First-principles data

- cubic diamond (C), substitutional Mn dopant, charge 0, spin 1/2, about D2d symmetry, nucleus: C with 4 C at 1.51 to 1.55 Å, 2.55 Å from the atom with the most spin, mean of 4 alike: HSE06 isotropic ¹³C hyperfine coupling a 23.5 MHz, axial ¹³C hyperfine coupling b (A∥ = a + 2b) 2.39 MHz, net spin on the atom (in its Voronoi cell) 0.014 electrons, net s spin on the atom (in its PAW sphere) 0.003 electrons, net p spin on the atom (in its PAW sphere) 0.009 electrons
- 4H-silicon carbide [No. 186], substitutional vanadium impurity at the Si site adjacent to a vacancy on the C sublattice, 4H polytype, charge -2, spin 1/2, on the hexagonal site of C and the quasi-cubic site of Si, about Cs symmetry, nucleus: C with 3 Si at 1.84 to 1.86 Å and 1 V at 2.26 Å, 2.26 Å from the atom with the most spin: DD-PBE0 on HSE06 geometries isotropic ¹³C hyperfine coupling a -17.3 MHz, axial ¹³C hyperfine coupling b (A∥ = a + 2b) 0.83 MHz, net spin on the atom (in its Voronoi cell) 0.004 electrons